With ωB97X-D3(BJ), we obtain for gaseous MgClBr⁻ (doublet, anion of: bromochloromagnesium) a harmonic vibrational frequency of mode 1 of 3 (ascending order) of 93 cm-1, a harmonic vibrational frequency of mode 2 of 3 (ascending order) of 282 cm-1 and a harmonic vibrational frequency of mode 3 of 3 (ascending order) of 393 cm-1.